Calculated properties

* HfVO$_4$ (space group I$\bar{4}$m2, #119), -3% biaxial strain in the (001) plane: GGA-PBE density of states N(E) averaged over approximately E$_F$ ± 0.2 eV 0.582 states/eV per atom, spin polarization near E$_F$ 99.06 %, largest single-site spin moment (m$_{max}$) 1.031 μ_B, ⟨σ$_∥$⟩ (tension positive) -7.976 GPa
* RuFe$_2$Ni (space group P4/mmm, #123), +1% uniaxial strain along [001]: RPBE density of states N(E) averaged over approximately E$_F$ ± 0.2 eV 1.310 states/eV per atom, Fermi velocity averaged over the Fermi surface 2.164 10⁵ m/s, spin polarization near E$_F$ -14.22 %, largest single-site spin moment (m$_{max}$) 2.351 μ_B
* Pd2CuBi (space group P-6m2), on the lattice of Pd2CuSn: PW91 density of states N(E) averaged over approximately E$_F$ ± 0.2 eV 0.475 states/eV per atom, Fermi velocity averaged over the Fermi surface 6.272 10⁵ m/s
* β-tin germanium: GGA-PBE density of states N(E) averaged over approximately E$_F$ ± 0.2 eV 0.408 states/eV per atom, Fermi velocity averaged over the Fermi surface 13.20 10⁵ m/s